Simulation summary

crystal  space group  method  result
VW2MnB4  Pmm2, No. 25  DFT-r2SCAN  mean Bader charge (V) 1.18 e; mean Bader charge (W) 0.75 e; mean Bader charge (Mn) 0.74 e; mean Bader charge (B) -0.85 e
Ca3In2Ge4  C2/m, No. 12  DFT-r2SCAN  electrons per atom (filled shells, In 5s) 1.1; band centre from the Fermi level (filled shells, In 5s) -6.33 eV; electrons per atom (filled shells, In 5p) 2.1; band centre from the Fermi level (filled shells, In 5p) -4.18 eV; electrons per atom (filled shells, Ge 4s) 1.5; band centre from the Fermi level (filled shells, Ge 4s) -8.50 eV